NiNbZrP (010) (P21/m), 3.6 Å film
functional: DFT (LDA)
remark: doubtful: it includes the strain energy of another functional's geometry
γ_surf: 2.54 J/m²

PbB2Se4 (100) (I422), 14.8 Å film
functional: DFT-HSE06
γ_surf: 0.18 J/m²